Calculated properties

With r2SCAN with spin–orbit coupling, we obtain for AgCuSO4 (I-4) a valence-band spin splitting of 0.00 meV and a CB spin splitting of 0.00 meV.

Calculations on PbCdOS (P6<sub>3</sub>mc) with r2SCAN with spin–orbit coupling yield a valence-band spin splitting of 15 meV and a CB spin splitting of 460 meV.